Calculated properties

[r²SCAN] Ta_Ir at the Σ3 (111)[1-10] STGB in CsCl-type IrAl, replacing the least crowded iridium atom, one solute atom for every 0.62 nm² (remark: not checked against measurements): bulk-to-segregation-site energy difference for the solute, substitutional in bulk IrAl as reference (negative = exothermic segregation) = -0.78 eV